Crystal & System & Functional & Remark & Result \\
\hline
amorphous Al2O3 surface bearing 7.2 OH groups per nm² & reaction [CH3S]* + MoO2Cl2 → Cl* + [CH3S]MoO2Cl at a full inhibitor layer of methanethiol (bound by MeSH + OH* → CH3S* + H2O; 4.5 per nm²), A = 1.11 nm² per cell & optB88-vdW//r2SCAN+rVV10 & not checked against measurements; an unconfirmed saddle; one patch of a glass that a learned potential made; the slab has a lower form & ETS − E(separated reactants) -0.43 eV; reaction barrier from the adsorbed state 0.72 eV \\
amorphous Si3N4 with 4.3 NH2 and 4.3 NH per nm² & reaction Ru(tmm)(CO)3 → Ru(tmm)(CO)2* + CO (Ru(tmm)(CO)3 = tricarbonyl(trimethylenemethane)ruthenium) at a full inhibitor layer of hexafluoroacetylacetone (enol) (bound by Hhfac + NH2* → C5HO2F6* + NH3; 1.7 per nm²), less one molecule per cell,, 1.16 nm² cell & HSE06-D3(BJ)//r2SCAN+rVV10 & not checked against measurements; an unconfirmed saddle; its edge-sharing tetrahedra may be unusually reactive; one patch of a glass that a learned potential made; the slab has a lower form & ETS − E(separated reactants) 1.10 eV; reaction barrier from the adsorbed state 1.92 eV; inhibitor-induced shift in transition-state energy (inhibited minus uninhibited surface, each at its best site) 0.26 eV \\
amorphous Ta2O5 with 4.7 OH per nm² & reaction O-H* + MoO2Cl2 → O-MoO2Cl* + HCl at a full inhibitor layer of butanethiol (bound by BuSH + OH* → C4H9S* + H2O; 3.1 per nm²), less one molecule per cell,, 1.27 nm² cell & r2SCAN+rVV10 & not checked against measurements; an unconfirmed saddle; one patch of a glass that a learned potential made; the slab has a lower form & ETS − E(separated reactants) -0.39 eV; reaction barrier from the adsorbed state 0.59 eV; inhibitor-induced shift in transition-state energy (inhibited minus uninhibited surface, each at its best site) 0.86 eV \\
clean W(110) & reaction [C2H5O]* + Hf(OtBu)4 → OtBu* + [C2H5O]Hf(OtBu)3 (Hf(OtBu)4 = tetrakis(tert-butoxo)hafnium) at a full inhibitor layer of ethanol (bound by EtOH → C2H5O* + ½ H2; 6.7 per nm²), less one molecule per cell,, A = 1.48 nm² per cell & optB88-vdW//r2SCAN+rVV10 & not checked against measurements; from a constrained structure, not a true saddle; the reference layer relaxed to a lower form & ETS − E(separated reactants) 3.65 eV; reaction barrier from the adsorbed state 4.85 eV \\